First-principles data

[BLYP] willemite-II Si3N4 (remark: doubtful: it includes the strain energy of another functional's geometry): relative energy E_rel (reference: P63/m structure) = 119.8 meV/atom